## ScNb$_5$Ru$_6$ (P2/m)
DFT (r2SCAN) results
Re ε$_r$ at 633 nm wavelength: 9.5
dielectric loss factor ε″ at 633 nm wavelength: 28

## CsK$_2$MnCl$_5$ (I4/mcm)
r²SCAN+U+rVV10 results
density of states effective mass for electrons: 9.8 m0
CB effective density of states at 300 K: 7.7e+20 per cm³
splitting between the lowest CB and the next like-spin CB: 0.02 eV
effective hole mass: 9.3 m0
DOS effective mass m*$_{DOS}$ (holes): 8.0 m0
valence-band effective DOS at 300 K: 5.7e+20 per cm³

## Y3SnS2 (Immm)
DFT (r2SCAN) results
main component V$_{zz}$ of the EFG tensor at Sn: 1.60 ×10²¹ V/m²
EFG asymmetry parameter η at the Sn site: 0.95
main component V$_{zz}$ of the EFG tensor at S: -0.99 ×10²¹ V/m²
EFG asymmetry parameter η at the S site: 0.15
S quadrupolar coupling constant C$_Q$ (absolute value): 1.66 MHz
S NQR frequency ν$_{NQR}$ (highest line): 0.832 MHz

## KTlV$_2$O$_6$ (C2/c)
DFT (r2SCAN) results
energy above the hull (EAH): 14 meV per atom
atomization energy per atom: 5.24 eV atom⁻¹
density ρ: 4.19 g/cm^3
formation energy with SOC: -2.292 eV atom⁻¹

## BaScSb (P4/nmm)
r²SCAN+rVV10 results
Ba 5d projected DOS at the Fermi level (states/eV per Ba atom): 0.85
Sc 3d projected DOS at the Fermi level (states/eV per Sc atom): 0.60
Sb 5s projected DOS at the Fermi level (states/eV per Sb atom): 0.008
Sb 5p projected DOS at the Fermi level (states/eV per Sb atom): 0.066

## Rh3AgIn4 (R-3m)
DFT (r2SCAN) results
Rh 4d projected DOS at the Fermi level (states/eV per Rh atom): 0.46
Ag 4d projected DOS at the Fermi level (states/eV per Ag atom): 0.054
In 5s projected DOS at the Fermi level (states/eV per In atom): 0.034
In 5p projected DOS at the Fermi level (states/eV per In atom): 0.19

## K$_3$Pu$_3$SbSe$_8$ (R-3m)
r²SCAN+rVV10 results
mean K Bader volume: 22.0 Å^3
mean Pu Bader volume: 21.2 Å^3
mean Sb Bader volume: 22.1 Å^3
mean Se Bader volume: 38.4 Å^3

## MnCmO$_3$ (Pnma)
r²SCAN+U results
mean atomic volume: 12.0 Å^3/atom

## V$_4$Cr$_2$Ga$_3$N$_3$ (C2/c)
DFT (r2SCAN) results
mean atomic volume: 11.7 Å^3/atom

## LaYbO$_3$ (Pnma)
DFT (r2SCAN) results
pressure coefficient of the band gap dE_g/dP: 0.9 meV/GPa
calculated volumetric deformation potential of the energy gap: -0.13 eV
calculated a$_V$ (lowest direct gap): -0.18 eV
normalized volume derivative of the magnetic moment, (V/M)(dM/dV): 0.01
incompressibility K: 150 GPa

## TaIrAl$_2$ (P4/mmm)
DFT (r2SCAN) results
E$_{form}$: -0.67 eV atom⁻¹

## BaSr$_2$Zn$_2$Ga$_2$ (R-3m)
r²SCAN+rVV10 results
main component V$_{zz}$ of the EFG tensor at Ga: 1.96 ×10²¹ V/m²
EFG asymmetry parameter η at the Ga site: 0.00
Ga quadrupolar coupling constant C$_Q$ (absolute value): 8.11 MHz
Ga NQR frequency ν$_{NQR}$ (highest line): 4.05 MHz

## ZrGaAl (P-6m2)
DFT (r2SCAN) results
wavelength at the reflectance minimum: 430 nm
reflectance at the dip: 46 %

## Sr$_2$AgBi (P4/mmm)
r²SCAN+rVV10 results
absorption cross section per unit volume of a small sphere in water from 400 to 700 nm: 23 μm²/μm³
absorption cross section per unit volume of a small sphere in water from 700 to 1350 nm: 9.0 μm²/μm³

## C$_2$H$_8$Br$_2$CdN$_4$S$_2$ (Pnma)
r²SCAN+rVV10 results
E$_{form}$: -0.40 eV atom⁻¹

## CoGaCr$_2$O$_6$ (R3)
r²SCAN+U shifted to the HSE06 gap results
long-wavelength refractive index: 2.26
ion-clamped dielectric constant: 5.11
index of refraction n for 589 nm light: 2.35
birefringence Δn at long wavelengths: 0.012
birefringence at a wavelength of 589 nm: 0.018
constringence: 18

## LaGeSe$_3$ (P2$_1$/c)
r²SCAN+rVV10 results
lanthanum 5d occupation number per atom: 1.7
lanthanum 4f occupation number per atom: 0.2
La 4f-band center vs. VBM (occupied states): -1.47 eV
germanium 4s occupation number per atom: 1.3
Ge 4s-band center vs. VBM (occupied states): -9.34 eV
germanium 4p occupation number per atom: 2.4

## Cs$_2$MnBr$_4$Cl$_2$ (I4/mmm)
r²SCAN+U+rVV10 results
Mn quadrupolar coupling constant C$_Q$ (absolute value): 7.14 MHz
Mn NQR frequency ν$_{NQR}$ (highest line): 2.14 MHz
main component V$_{zz}$ of the EFG tensor at Br: 43.0 ×10²¹ V/m²
EFG asymmetry parameter η at the Br site: 0.01
Br quadrupolar coupling constant C$_Q$ (absolute value): 321 MHz
Br NQR frequency ν$_{NQR}$ (highest line): 161 MHz

## Cs$_2$Cu$_2$HgCl$_6$ (C2/m)
r²SCAN+rVV10 results
E$_{form}$: -1.34 eV atom⁻¹

## Sc$_6$Pd$_5$In (Immm)
DFT (r2SCAN) results
Re ε$_r$ at 633 nm wavelength: -3.3
dielectric loss factor ε″ at 633 nm wavelength: 6.8

## W$_2$CrAl (Immm)
DFT (r2SCAN) results
largest sphere-integrated spin magnetisation: 1.86 μB

## Hf2TiNi3PdAs4 (Pm)
DFT (r2SCAN) results
Hf 5d projected DOS at the Fermi level (states/eV per Hf atom): 0.14
Ti 3d projected DOS at the Fermi level (states/eV per Ti atom): 0.27
Ni 3d projected DOS at the Fermi level (states/eV per Ni atom): 0.12
Pd 4d projected DOS at the Fermi level (states/eV per Pd atom): 0.055
As 4s projected DOS at the Fermi level (states/eV per As atom): 0.003
As 4p projected DOS at the Fermi level (states/eV per As atom): 0.053

## TlBi2 (P6/mmm)
r²SCAN+rVV10 results
CIELAB lightness L*: 86
a*: 5
yellowness (b*): 5
CIE 1976 a,b chroma: 7

## CH$_2$N$_6$O$_2$ (P-1)
r²SCAN+rVV10 results
nitrogen 2p occupation number per atom: 3.0
N 2p-band center vs. VBM (occupied states): -4.67 eV